{"compound": "hydroxylated bixbyite Y2O3(111), with 3.1 bridging OH per nm², after adsorbing 4.1 HF per nm²", "system": "1.94 nm² cell", "method": "r²SCAN+rVV10", "remark": "from a provisional projection", "average F-Y ICOHP for added F bonded to 4 Y (at least one of them more than 0.6 Å above the F) [eV]": -2.32, "mean fluorine–yttrium bond order from ICOBI for added fluorine that is 4-fold coordinated by yttrium and sits over 0.6 Å below at least one of those atoms": 0.22}